rev-vdW-DF2 run on BH3 adsorbed on Rh(211) precovered with 1.7 acac per nm², 1.78 nm² cell, acac: acetylacetonate finished: shortest B-Rh distance (adsorbate B, surface Rh) = 2.10 angstrom, shortest H-Rh distance (adsorbate H, surface Rh) = 1.82 angstrom, boron–hydrogen bond length in the adsorbate = 1.31 angstrom